Simulation summary

| crystal | case | functional | remark | quadrupole coupling C_Q of ¹⁷O [MHz] |
|---|---|---|---|---|
| am-InGaZnO₄ | O atom (bonded to 2 Ga; to 1 In and 2 Ga without the defect; 2.68 Å from the defect) at an O vacancy holding one H (charge -1; as H on metal; the missing O was bonded to 2 In, 1 Ga and 1 Zn; nearest metals Zn at 1.6 Å, Ga at 2.2 Å, In at 2.4 Å, Ga at 3.1 Å and In at 3.3 Å) | LAK on r²SCAN geometries | such values missed their lab check; a learned potential made the glass; metals trap two of the electrons, and in HSE06 such forms are almost never as stable as charge +1; the sign means little, as η is near 1 | -4.38 |